First-principles data

PET-MAD-S 1.6 (machine-learned potential) gives BiInCuPd (P3m1, no. 156) a cell volume per atom of 20.5 Å^3/atom.
DFT-LDA predicts that NiPdMnFe (Pmmm, no. 47) has an electronic DOS in a window of about ±0.4 eV centered on the Fermi energy of 1.329 states/eV per atom, a spin polarization around the Fermi energy of -1.49 % and a largest single-site spin moment (m_max) of 2.837 Bohr magnetons.
PET-MAD-S 1.6 (machine-learned potential) gives ordered GeS₀.₅Te₀.₂₅Se₀.₂₅ (Pm, no. 6) ((1,1) superlattice) (remark: doubtful: it relaxed to a cell whose proportions differ from the given one's by over 8%) a G_VRH of 17.87 GPa, an E_Hill of 43.59 GPa, a ν_VRH of 0.220, an isotropic aggregate VP of 3.195 km/s, an aggregate shear-wave velocity VS of 1.915 km/s and a θD from elastic constants of 219.0 K.
HSE gives a two-dimensional crystal of MoSeTe a calculated Eg of 1.86 eV.
rev-vdW-DF2 gives PtSnSe₂S₂ (P2₁/m, no. 11) ((2,2) superlattice) a cell volume per atom of 22.5 Å^3/atom.
r²SCAN predicts that LaAl₂SbO₆ (P4/mmm, no. 123) ((1,1) superlattice) has an enthalpy of formation of -2.80 eV atom⁻¹.
DFT-LDA gives ordered Mo₀.₅W₀.₅GeSi (Amm2, no. 38) ((1,1) superlattice) an electronic DOS in a window of about ±0.4 eV centered on the Fermi energy of 0.186 states/eV per atom.
PET-MAD-S 1.6 (machine-learned potential) gives SnCsICl₂ (P4/mmm, no. 123) a G_VRH of 9.71 GPa, an E_Hill of 25.30 GPa, an elastic stiffness c11 of 47.46 GPa, an elastic stiffness c12 of 15.83 GPa, an elastic stiffness c13 of 4.70 GPa and an elastic stiffness c33 of 48.29 GPa.